Simulation summary

Interstitial H (4.0 Å into the amorphous HfO2 from the electrode's outer plane; nearest its centre are H at 0.0 Å, Hf at 1.9 Å and Hf at 1.9 Å) in a stack of amorphous HfO2 and amorphous SiO2 between TiN(001) electrodes with 1.7 more O per nm² was studied in PBEsol on r2SCAN geometries (remark: atoms' shifts narrowly missed their lab check; one small model of the interface; the stack has a lower, rebuilt form; includes a wider rearrangement of the stack), where its defect-induced initial-state Hf 4f binding-energy shift for one atom 1.9 Å from the defect center (lower-valued of 2 site types at that distance) equals -0.39 eV, its defect-induced initial-state Hf 4f binding-energy shift for one atom 1.9 Å from the defect center (higher-valued of 2 site types at that distance) equals 0.08 eV, its initial-state O 1s core-electron binding energy shift (ΔCEBE) induced by the defect on one atom lying 2.3 Å from its centre, the 3rd of 3 classes at that radius from highest to lowest value equals -0.23 eV, its initial-state O 1s core-level shift (CLS) in binding energy due to the defect for a single atom at 2.3 Å from its centre (2nd highest in value of 3 inequivalent sites there) equals -0.17 eV, its initial-state ΔBE(O 1s) due to the defect (single atom, highest ΔBE of 3 site types 2.3 Å from defect center) equals -0.04 eV and its defect-induced initial-state O 1s binding-energy shift for one atom 2.4 Å from the defect center (lower-valued of 2 site types at that distance) equals -0.09 eV.